{"compound": "O2 adsorbed on Ru(10-15) precovered with 1.8 (Cp) per nm²", "system": "1.69 nm² cell", "method": "rev-vdW-DF2", "remark": "the program warned about an electronic state; an adsorbed state may be short-lived; only a state on top of the layer, and a chemisorbed one may have been missed; it may split as it lands", "net Bader charge of the adsorbate [e]": -0.21, "adsorption-induced work function change [eV]": 0.38, "highest-frequency harmonic mode of the adsorbate [cm^-1]": 1350}
{"compound": "H₂O adsorbed on the Rh(111) surface precovered with 3.0 × 10^14 CH₂CHCH₂/cm²", "system": "lateral cell area: 1.01 nm²", "method": "rev-vdW-DF2", "net Bader charge of the adsorbate [e]": -0.06, "adsorption-induced work function change [eV]": 0.26, "highest-frequency harmonic mode of the adsorbate [cm^-1]": 3707}
{"compound": "H₂ adsorbed on an Ir(111) slab already carrying 2.5 Me-amd per nm²", "system": "1.61 nm² cell, Me-amd: N,N'-dimethylacetamidinate", "method": "rev-vdW-DF2", "net Bader charge of the adsorbate [e]": -0.01, "adsorption-induced work function change [eV]": 0.01, "highest-frequency harmonic mode of the adsorbate [cm^-1]": 4218}
{"compound": "CH₂OH adsorbed on the Mo(321) surface precovered with 1.2 × 10^14 C₆H₆/cm²", "system": "lateral cell area: 1.67 nm²", "method": "rev-vdW-DF2", "net Bader charge of the adsorbate [e]": -0.48, "adsorption-induced work function change [eV]": -0.07, "highest-frequency harmonic mode of the adsorbate [cm^-1]": 3141}